First-principles data

| Formula | Space group | System | Functional | Remark | Substitution energy [eV] |
|---|---|---|---|---|---|
| Pd2CoSc3 | No. 123 | Ni incorporated on the Co sublattice, 1/4 substitution | DFT-r2SCAN | doubtful | -0.11 |
| NbTe2 | - | In incorporated on the Nb sublattice in a sheet, 1/12 substitution | vdW-DF3-opt2 | doubtful: it includes the strain energy of another functional's geometry | 1.98 |
| AlAgTe2 | No. 122 | Cd incorporated on the Al sublattice, 1/8 substitution | DFT-PBEsol | - | 0.82 |
| Sc5Y3N8 | No. 12 | As incorporated on the N sublattice (site 1 of 4), 1/16 substitution | DFT-HSE06 | doubtful: it includes the strain energy of another functional's geometry | 3.82 |
| Mn3Al10 | P63/mmc | Ag substituting for Mn, 1 in 6 | DFT-HSE06 | doubtful | 0.80 |
| Pt2Si | No. 157 | Fe incorporated on the Si sublattice (9-fold site), 1/9 substitution | PET-OMat-S (machine-learned potential) | - | 2.12 |
| AlGaO2 | No. 166 | N incorporated on the O sublattice, 1/14 substitution | MS1 | doubtful: it includes the strain energy of another functional's geometry | 4.61 |
| Ga2NP | No. 1 | Se incorporated on the P sublattice (site 2 of 2), 1/8 substitution | DFT-PBEsol | doubtful: it relaxed to a cell whose proportions differ from the given one's by over 8% | 0.41 |
| NaBrF2 | No. 194 | I incorporated on the Br sublattice, 1/8 substitution | MACE-MPA-0 (machine-learned potential) | - | -0.30 |
| Hg4SSe3 | No. 31 | Te incorporated on the Se sublattice (site 2 of 2), 1/12 substitution | DFT-HSE06 | doubtful: it includes the strain energy of another functional's geometry | 0.17 |
| B3N2P | No. 21 | S incorporated on the N sublattice (site 3 of 3), 1/8 substitution | SevenNet-l3i5 (machine-learned potential) | doubtful: it relaxed to a cell whose proportions differ from the given one's by over 8% | 2.43 |
| TaPd2 | Immm | Ag substituting for Pd, 1 in 18 | PET-OMat-S (machine-learned potential) | - | 1.17 |